DFT results

When the interstitially C-doped Σ5 (210)[001] symmetric tilt GB in CsCl-type NiAl (solute coverage 1.36 atoms/nm²) is calculated with r2SCAN (remark: not checked against measurements), the segregation energy from the same sort of site in bulk NiAl (negative if bound) (most stable site) is -1.97 eV.